Simulation summary

At the r2SCAN level, a neutral Fe vacancy (site 2 of 6) in Fe14CoNi [Cmmm] (32-atom cell) shows a DOS near E<sub>F</sub> (about ±0.4 eV) of 0.600 states/eV per atom, a spin polarisation near the Fermi level of -55.21 %, a total magnetic moment per cell of 77.92 μB and a maximum local spin moment of 2.941 μB.
According to r²SCAN+D3(BJ), a neutral Ti vacancy defect (Va<sub>Ti</sub>) (14-fold site) in rhombohedral Ti<sub>6</sub>V<sub>7</sub> [R-3m] (52-atom simulation cell) has a DOS near E<sub>F</sub> (about ±0.4 eV) of 1.638 states/eV per atom.
At the HISS level, a neutral Si-on-Rh antisite defect (Si<sub>Rh</sub>) in rhombohedral Zr<sub>2</sub>Rh<sub>3</sub>Si [R-3m] (24-atom simulation cell) shows a DOS near E<sub>F</sub> (about ±0.4 eV) of 0.440 states/eV per atom.
At the HSE06 level, a neutral B interstitial defect (B<sub>i</sub>) in rhombohedral SrZn<sub>2</sub>In [R3m] (32-atom simulation cell) shows a DOS near E<sub>F</sub> (about ±0.4 eV) of 0.395 states/eV per atom.
According to HSEsol, substitutional Gd on the La site (Gd<sub>La</sub>) in monoclinic LaY<sub>2</sub>Ni<sub>4</sub>Zn<sub>2</sub> [C2/m] (substitution level 1/4) has a DOS near E<sub>F</sub> (about ±0.4 eV) of 0.471 states/eV per atom, a spin polarisation near the Fermi level of 1.35 %, a total magnetic moment per cell of 7.268 μB and a maximum local spin moment of 7.095 μB.
According to rev-vdW-DF2, Pt9InSn2 [P4/mmm] has a DOS near E<sub>F</sub> (about ±0.4 eV) of 0.444 states/eV per atom.
At the r2SCAN level, a neutral Zr vacancy defect (Vac<sub>Zr</sub>) (15-fold site) in monoclinic Zr<sub>10</sub>NiSnSb<sub>4</sub> [C2] (32-atom simulation cell) shows a DOS near E<sub>F</sub> (about ±0.4 eV) of 0.839 states/eV per atom.
According to r2SCAN, a neutral La-on-In antisite defect (La<sub>In</sub>) (12-fold site) in tetragonal LaFeIn<sub>5</sub> [P4/mmm] (28-atom simulation cell) (remark: not the ground state) has a DOS near E<sub>F</sub> (about ±0.4 eV) of 0.528 states/eV per atom, a spin polarisation near the Fermi level of -22.31 %, a total magnetic moment per cell of 8.05 μB and a maximum local spin moment of 2.365 μB.